Simulation summary

SeTe₇W₄ (space group Pm), molybdenum substituting for tungsten (site 1 of 4), substitution level 1/8 / r²SCAN (remark: doubtful: it includes the strain energy of another functional's geometry) / ΔE_sub: -0.6 eV
GeSi3C (space group P1), O substituting for C (next to 3 Ge and 1 Si), 1 in 6 / r²SCAN (remark: doubtful: it includes the strain energy of another functional's geometry) / ΔE_sub: -2.6 eV